Computed values

The reaction O-Si(SiCl3)Cl2* + H2 → O-SiH(SiCl3)Cl* + HCl (co-reactant's ligand exchange; following O-H* + Si2Cl6 → O-Si(SiCl3)Cl2* + HCl; the grafted Si is bonded to one O of the surface; SiCl3 = trichlorosilyl) on α-cristobalite SiO2(101) with 4.9 single silanols per nm² (1.63 nm² cell) was studied in r2SCAN+rVV10 (remark: not checked against measurements), where its E(pre-reaction complex) − E(surface) − E(gas-phase reactant) equals -0.08 eV, its ΔE_rxn (separated reactants → separated products) equals 0.99 eV, its energy change on going from infinitely separated reactants to surface-bound products, before any desorb equals 0.73 eV and its energy change on desorption of the product molecule (adsorbed → gas) equals 0.26 eV.